We ran r2SCAN on the radium strontium cadmium arsenide Ra2SrCd6As6 (space group P-31m) and found that its ΔHf is -0.74 eV/atom.
When intermetallic Ti3TaCoAl5 (space group P4mm) is calculated with r2SCAN-L, the DOS within ~0.4 eV of EF is 0.702 states/eV per atom.
When the Va_Mo[0] defect in intermetallic V2Mo (space group Fd-3m) (24-site supercell) is calculated with rSCAN, the DOS within ~0.4 eV of EF is 1.020 states/eV per atom.
When the P_O defect (site 3 of 8) in niobium titanium oxide NbTi3O8 (space group Cm) (1-in-24 replacement) is calculated with SevenNet-0 (machine-learned potential), the ΔE_sub is 6.12 eV.